According to rev-vdW-DF2, splitting of MoO<sub>2</sub>(CH<sub>3</sub>)Br* into co-products MoO<sub>2</sub>Br* and CH<sub>3</sub>* on the (110) face of molybdenum has a Mo-C distance in the transition state (breaking bond) of 2.99 Å, a magnitude of the transition state's imaginary frequency (rigid slab) of 133 cm-1, a net Bader charge on the adsorbate in the transition state of -2.38 e and a zero-point correction to the forward barrier of -0.06 eV.